Computed values

Hg5S3Te2 [Cm], neutral Hg vacancy (V_Hg) (site 5 of 5), 30-atom host supercell, chemical potentials taken from the elemental phases; PET-MAD-S 1.6 (machine-learned potential); defect formation energy 1.08 eV